First-principles data

Within HSE06, Sn substituting for In in rock-salt InTe (1 out of 16) is found to have an energy of substitution of 0.3 eV.
Within PBEsol, Ti substituting for Al (site 2 of 5) in GaAl5As3Sb3 (Pm) (1 in 20) is found to have a net spin magnetisation per cell of 1 μB and a maximum atom-resolved spin moment of 0.772 μB.
Ru₃Ga₂Al (Cmmm) was studied in LDA, where its near-Fermi-level density of states (DOS, window half-width ≈ 0.2 eV) equals 0.847 states/eV per atom.
Within PBEsol+DMFT, a neutral Ni vacancy in Ti2Pt2NiCuZn2 (P-4m2) (32-atom cell) is found to have a largest long-lived d-shell local moment in the paramagnetic state of 0.180 μB and a largest unscreened (instantaneous) d-shell local moment of 1.627 μB.